ZrWO5 (Amm2) by PET-OMAD-S (machine-learned potential) -> V/N 14.2 Å³ per atom
NiCu9 (P-6m2, no. 187), +2% strain applied along the [11-20] axis by DFT (PBEsol) -> mean strain normal to the load axis -0.607 %
Co3NiSi4 (R3, no. 146) by rSCAN -> calculated bandgap 0.00 eV
Pb6C5Ge (P3m1, no. 156), P = 4.5 GPa by DFT (PBEsol) (remark: doubtful) -> density of states within about 0.4 eV of the Fermi energy 0.194 states/eV per atom
W2N (I41/amd) by PET-OMAD-S (machine-learned potential) -> V/N 12.0 Å³ per atom
ordered In0.5Ga0.5Sb (P3m1, no. 156) by MACE-MPA-0+D3(BJ) (machine-learned potential) -> V/N 31.7 Å³ per atom
CdZnSeTe (R3m, no. 160) by revPBE+D3(BJ) (remark: without LO-TO splitting) -> highest phonon wavenumber at q = 0 (without LO–TO splitting) 213 cm⁻¹
Rb2KCrF6 (Fm-3m) by TASK -> magnetic moment 0.30 μB per atom
HfZr2SiO8 (Pmm2, no. 25) by GW (G₀W₀@PBEsol) -> calculated lowest direct band-gap energy E_dir 2.905 eV
SnZnO2 (R3m) by r2SCAN meta-GGA -> E_f -1.22 eV per atom
CoRu2P2O10 (P2_1/c, no. 14) by PBE+U -> V/N 11.8 Å³ per atom
HfW3C2 (P6_3/mmc, no. 194), +2% biaxial strain parallel to (0001), zero out-of-plane strain by LAK -> calculated bandgap 0.00 eV
AgCrSeTe (R3m, no. 160) by r2SCAN meta-GGA -> magnetic moment 0.75 μB per atom
Ta2Nb2V2C5N (Pm), +1% biaxial strain in the (001) plane by DFT (PBEsol) -> V/N 11.0 Å³ per atom
LiHP2O6 (R32, no. 155) by PBE+D3(BJ) (remark: doubtful) -> harmonic average of the effective mass of holes over crystal directions 3.721 m_0
CoNiC2 (P4/mmm, no. 123), with the lattice vectors of CoNiB2 by AM05 -> density of states within about 0.2 eV of the Fermi energy 0.651 states/eV per atom, Fermi-surface average of v_F 4.311 10⁵ m/s, spin polarisation near the Fermi level -13.24 %, largest local magnetic moment (spin contribution) 0.704 μ_B
Ti3Mo3Co7 (R3m, no. 160), (11-20) in-plane biaxial strain of +0.75% by EAM (force field) -> elastic strain energy 1.328 meV per atom, average in-plane stress (σ_xx + σ_yy)/2 (tensile > 0) 2.047 GPa
MgCd2ZnSe4 (I-4, no. 82), +2.4% biaxial strain parallel to (001), zero out-of-plane strain by HSE06@PBE -> calculated bandgap 1.74 eV
MoAg (Cmmm) by MACE-MPA-0 (machine-learned potential) -> wavenumber of the lowest-lying optical phonon at the Brillouin zone centre (negative if imaginary) 81.51 cm⁻¹
AuCuIn2 (P-3m1) by DFT (PBE) -> E_f -0.12 eV per atom
La5Sn3 (P6_3/mcm, no. 193) by PET-OMat-S (machine-learned potential) -> incompressibility 42 GPa
Ga3Sb3N4As2 (Cm, no. 8) by DFT (PBE) -> V/N 18.6 Å³ per atom
YScAlN3 (Imm2, no. 44) by DFT (PBEsol) -> E_f -1.58 eV per atom
YAg4In (F-43m, no. 216), (001) in-plane biaxial strain of -1% by DFT-LDA -> V/N 18.6 Å³ per atom
Pb3SnTi2O9 (P4mm) by DFT (PBE) -> V/N 14.5 Å³ per atom
Ti4W3IrSi8 (Pm, no. 6), P = 8 GPa by PET-OMAD-S (machine-learned potential) -> V/N 13.5 Å³ per atom
In2Ga2SSe3 (P3m1, no. 156), (0001) in-plane biaxial strain of -2% by vdW-DF -> average electron effective mass 0.13 m_0
WVS4, 2D form, biaxial in-plane strain ε = -3% by DFT (PBE) -> work function φ 5.76 eV
MgCd2Zn5S8 (P3m1, no. 156) by SevenNet-0 (machine-learned potential) -> E_f -0.82 eV per atom
Mn2FeCo3Ni6 (Pmm2, no. 25), +1.6% biaxial strain parallel to (001), zero out-of-plane strain by DFT (PBE) -> density of states within about 0.4 eV of the Fermi energy 1.083 states/eV per atom, spin polarisation near the Fermi level -26.02 %, largest local magnetic moment (spin contribution) 3.183 μ_B, elastic strain energy 6.268 meV per atom, average in-plane stress (σ_xx + σ_yy)/2 (tensile > 0) 5.572 GPa
ordered HfSe0.25S1.75, 2D form by DFT (PBE) -> harmonic average of the effective mass of holes over crystal directions 0.242 m_0
Ge8SSe3Te4 (Pm, no. 6) by rev-vdW-DF2 -> V/N 25.8 Å³ per atom